Calculated properties

As5 Ga7 P2 in Cm | HSE06 hybrid DFT | theoretical widest gap in the density of states around EF 1.726 eV | theoretical occupied-unoccupied gap 1.726 eV
Rb2Cu2TiTe4 in C222 | HISS | theoretical widest gap in the density of states around EF 1.737 eV | theoretical occupied-unoccupied gap 1.737 eV